DFT results

[PBEsol] Pd₆AuCu [P4/mmm]: shear modulus (Hill average) = 58.54 GPa, Young's modulus (Hill average) = 159.8 GPa, elastic constant C11 = 241.8 GPa, elastic constant C12 = 174.2 GPa, elastic constant C13 = 174.3 GPa, elastic constant C33 = 240.5 GPa
[PET-OMat-S (machine-learned potential)] FeMnS₃ [P2₁/m]: shear modulus (Hill average) = 43.92 GPa, Young's modulus (Hill average) = 102.8 GPa, Poisson's ratio (Hill average) = 0.171, longitudinal speed of sound in a polycrystal = 4.983 km/s, transverse speed of sound in a polycrystal = 3.139 km/s, elastic Debye temperature = 413.2 K
[MACE-MPA-0 (machine-learned potential)] BeCd₂Se₂Te [P3m1]: shear modulus (Hill average) = 18.72 GPa, Young's modulus (Hill average) = 49.80 GPa, elastic constant C11 = 76.25 GPa, elastic constant C12 = 33.97 GPa, elastic constant C13 = 30.65 GPa, elastic constant C33 = 98.23 GPa
[SevenNet-0 (machine-learned potential)] CuCdF₅ [C2/m]: shear modulus (Hill average) = 21.33 GPa, Young's modulus (Hill average) = 53.24 GPa, Poisson's ratio (Hill average) = 0.248, longitudinal speed of sound in a polycrystal = 3.708 km/s, transverse speed of sound in a polycrystal = 2.147 km/s, elastic Debye temperature = 295.1 K